Computed values

Q: What does transition-state theory on r2SCAN+rVV10 (no better than guessing on published processes) give for the initial uptake of RuO4 with no inhibitor on bare W(110) versus amorphous SiO2 with 4.1 OH per nm² (precursor at 10 Pa) (remark: this method missed its lab check on sticking probabilities; first steps on ideal surfaces, not a film's selectivity; one patch of a glass that a learned potential made; the limits are for a further step that takes 1 s or no time; the slab has a lower form; this approach missed its lab check on selectivity; uptake on W(110) may be too high)?
A: The lower bound on log10 of the ratio of uptake rates, W(110) to SiO2, at 150 °C is 11.3, the lower bound on log10 of the ratio of uptake rates, W(110) to SiO2, at 250 °C is 10.0, the lower bound on log10 of the ratio of uptake rates, W(110) to SiO2, at 350 °C is 9.1, the upper end of the range of log10(rate on W(110) / rate on SiO2) for uptake at 150 °C is 23.4, the upper end of the range of log10(rate on W(110) / rate on SiO2) for uptake at 250 °C is 22.0 and the upper end of the range of log10(rate on W(110) / rate on SiO2) for uptake at 350 °C is 21.1.

Task: estimate the r2SCAN result for an O atom (bonded to 3 In at 2.08 to 2.26 Å) in amorphous InGaZnO4 of low density (5.24 g/cm³) (defect-free, quenched sample 5) (remark: such values missed their lab check; a learned potential made the glass).
Answer: electric quadrupole coupling constant C_Q of the O-17 nucleus -2.20 MHz and asymmetry η_Q of the quadrupole coupling tensor 0.60